Ti2O [Pnnm] was studied in r2SCAN meta-GGA, where its formation energy from the elements equals -1.99 eV/atom. ZnSiN2 [R-3m] was studied in r2SCAN meta-GGA, where its formation energy from the elements equals -0.48 eV/atom.